Simulation summary

Calculations on LiLuW2O8 (I-4) with r2SCAN yield a mass density of 7.90 g cm⁻³, an energy above the lowest-energy combination of other phases of 33 meV/atom and a cohesive energy of 6.39 eV/atom.
With r2SCAN, we obtain for KZnAs (P-6m2) a mass density of 3.76 g cm⁻³, an energy above the lowest-energy combination of other phases of 9 meV/atom and a cohesive energy of 2.33 eV/atom.